CoCu2Al2 intermetallic (I4mm, no. 107), (110) facet, film 4.2 angstroms in thickness
functional: r2SCAN+rVV10
remark: doubtful: it includes the strain energy of another functional's geometry
surface energy: 1.58 J m-2